a-InGaZnO$_{4}$ at a low density of 5.24 g/cm³, O atom (bonded to 1 Ga and 2 Zn; 3.83 Å from the defect) at an O vacancy holding one H (charge +1; as H on metal; the missing O was bonded to 2 In, 1 Ga and 1 Zn; nearest metals Ga at 1.8 Å, Zn at 2.0 Å, In at 2.5 Å, In at 3.1 Å and In at 3.7 Å) by DFT (r2SCAN) (remark: not checked against measurements; a learned potential made the glass; without the cell's charged background, about 0.2 eV higher per unit of positive charge; with the core hole its sign may differ) => initial-state O 1s binding-energy shift (relative to its element's mean in the defect-free film) 0.19 eV, initial-state O 1s binding-energy shift (relative to the same atom without the defect) 0.21 eV